When N on the O site (N_O) in corundum (Al₂O₃) (charge +2, spin 1/2, about C1 symmetry, nucleus: Al with 5 O at 1.83 to 1.96 Å and 1 N at 2.11 Å, 2.11 Å from the atom with the most spin) is calculated with HSE, the ²⁷Al quadrupolar coupling constant is 4.95 MHz, the η is 0.56, the ∫(ρ↑ − ρ↓) dV over the atom's Voronoi cell is 0.004 electrons, the integrated s spin density inside the atomic PAW sphere is -0.002 electrons, the local p-channel spin population (PAW-sphere projection) is 0.001 electrons and the N_d↑ − N_d↓ in the atom's PAW sphere is 0.003 electrons.